First-principles data

rev-vdW-DF2 gives the reaction CCHCHC(CH)CHC* → CCHCHC(C)CHC* + H* on Rh(111) a C-H bond length in the transition state (breaking bond) of 1.59 angstrom, a magnitude of the TS imaginary frequency with the slab atoms held fixed of 788 1/cm, a net Bader charge on the adsorbate in the activated complex of -0.83 e and a zero-point energy contribution to the forward activation barrier of -0.13 eV.

rev-vdW-DF2 gives CHCC adsorbed on the N-terminated (10$\bar{1}$1) surface of ε-TaN (remark: this method missed its lab check) a formation energy (reference species: CH$_{4}$(g), H$_{2}$(g)) of 3.39 eV.

PBE0-D3(BJ)//ωB97X-D3(BJ) gives the gas-phase dissociative ionization e⁻ + TeMe(SiH3) → TeMe + SiH3⁺ + 2 e⁻ (remark: not checked against measurements) a reaction threshold energy from thermochemistry at 0 K of 10.80 eV.

LAK on r2SCAN geometries gives a Ga atom (bonded to 4 O; to 5 O without the defect; 2.76 Å from the defect) at interstitial H (charge +1; as a hydroxyl; nearest metals Ga at 2.4 Å, Ga at 2.4 Å, Ga at 2.7 Å, Ga at 2.8 Å and Ga at 3.2 Å) in amorphous In-Ga-Zn oxide (In:Ga:Zn = 1:2:1) (remark: such values missed their lab check; a learned potential made the glass; includes a lasting rearrangement of the glass; the sign means little, as η is near 1) a ⁷¹Ga C_Q of 16.3 MHz.

RPBE predicts that an individual Ir ad-atom on Ir(111) whose topmost layer has one in four atoms replaced by Cu (remark: not checked against measurements; the added element's arrangement is assumed) has a hopping diffusion barrier E$_{hop}$ along the lowest-barrier direction of 0.987 eV and an E$_{a}$ for exchange with a surface atom of 1.182 eV.

r2SCAN-D4//ωB97X-D3(BJ) predicts that the gas-phase dissociative ionization e⁻ + TaCl4(dmp) → TaCl4⁺ + dmp + 2 e⁻ (dmp: 3-dimethylaminopropyl) (remark: not checked against measurements) has a reaction threshold energy from thermochemistry at 0 K of 10.04 eV.

ωB97M-V/SMD//B3LYP-D4 with 12 explicit outer waters predicts that the aqueous half-reaction [CoCl4(H2O)2]⁻ + e⁻ ⇌ [CoCl4]²⁻ + 2 H2O (remark: the method's mean absolute error on like measurements is 0.19 V; a closed shell was kept, though an open one is lower) has a standard half-cell reduction potential versus SHE of 1.84 V.

hybrid DFT (HSE06) predicts that near-interfacial V_O in Si$_{0.75}$Ge$_{0.25}$(001)/SiO$_{2}$/HfO$_{2}$ (Si$_{0.75}$Ge$_{0.25}$ pseudomorphic to Si) (0.1 Å into the amorphous SiO2 from interface 1, the upper (001) face of Si0.75Ge0.25 against SiO2, at a site bonded to 2 Si) (remark: one site in one model) has a total spin magnetic moment (q = -2) of 0.00 μ_B and a shortest Si···Si separation across the vacancy, charge state -2 of 4.09 angstrom.

ωB97M-V//PBE0-D3(BJ) gives the gas-phase reaction [InMe2(OtBu)]2 → 2 InMe2(OtBu) (remark: not checked against measurements) a dissociation enthalpy at 298 K of 224.9 kJ/mol, a Gibbs free energy change of the reaction at 298 K and 1 bar of 157 kJ/mol, a Gibbs free energy change of the reaction at 500 K and 1 bar of 111 kJ/mol and a Gibbs free energy change of the reaction at 700 K and 1 bar of 66 kJ/mol.

transition-state theory on ωB97M-V//r2SCAN+rVV10 predicts that MoO2Cl2 adsorbed on a full inhibitor layer of CF3COOH (bound by CF3COOH + OH* → C2O2F3* + H2O; 3.4 per nm²), less one molecule per cell, on a-SiO$_{2}$ with an OH site density of 4.1 sites/nm² (supercell area 1.45 nm², p$_{gas}$ = 10 Pa) (remark: not checked against measurements; one patch of a glass that a learned potential made; the slab has a lower form; with estimated vibrations) has a log10 of the fractional coverage of physisorbed or chemisorbed intact molecules in equilibrium with the gas at 400 °C, not counting reactions of -7.7.

rev-vdW-DF2 predicts that CpH on the Ni/Si-terminated NiSi(111) surface (remark: this method missed its lab check) has an adsorption energy E$_{ads}$ (negative = bound) of -1.98 eV and a formation energy (reference species: CH$_{4}$(g), H$_{2}$(g)) of 4.02 eV.

r2SCAN-D4//ωB97X-D3(BJ) gives the gas-phase DEA reaction CH$_{2}$CHO + e⁻ → C$_{2}$H$_{3}$ + O⁻ (parent molecule: vinoxy radical) (remark: not checked against measurements) a reaction threshold energy from thermochemistry at 0 K of 4.06 eV.

HSE06 on r2SCAN+rVV10 geometries predicts that α-PbO2-type TiO2 with 4 Ta for Ti and 1 Ti vacancy in 12 formula units (stress-free P1 structure, lowest-energy arrangement identified) (remark: not checked against measurements; the α-PbO2-type cell's phonons weren't tested) has a calculated E$_{gap}$ of 4.42 eV.

transition-state theory on optB88-vdW//r2SCAN+rVV10 predicts that the reaction [C4H7O]* + Ru(PhEt)(Et-chd) → [C4H7O]Ru(PhEt)* + Et-chd (Ru(PhEt)(Et-chd) = (1-ethyl-1,4-cyclohexadiene)(ethylbenzene)ruthenium) at a full inhibitor layer of butanal (bound by butanal → C4H7O* + ½ H2; 5.6 per nm²), less one molecule per cell, on clean TiN(100) (supercell area 1.78 nm², p$_{gas}$ = 10 Pa) (remark: not checked against measurements; from a constrained structure, not a true saddle; the separated products may be too high; the true top may be higher; with estimated vibrations) has a log10(r$_{net}$ / s⁻¹) per site at 150 °C, competing reactions neglected of -24.2, a log10(r$_{net}$ / s⁻¹) per site at 250 °C, competing reactions neglected of -19.9 and a log10(r$_{net}$ / s⁻¹) per site at 350 °C, competing reactions neglected of -16.9.

PBE0-D3(BJ)//ωB97X-D3(BJ) predicts that the gas-phase dissociative ionization e⁻ + TiCp(OH)2 → Ti(OH)2 + Cp⁺ + 2 e⁻ (remark: not checked against measurements) has a reaction threshold energy from thermochemistry at 0 K of 12.21 eV.

optB88-vdW//rev-vdW-DF2 gives the step in which adsorbed Al(C2H5)2 and adsorbed TiI4 react to give adsorbed Al(C2H5)2I and adsorbed TiI3 on Al-terminated Al3Ti(110) (remark: this method puts whole depositions too far uphill) a ΔE$_{rxn}$ (species adsorbed separately) of 0.04 eV.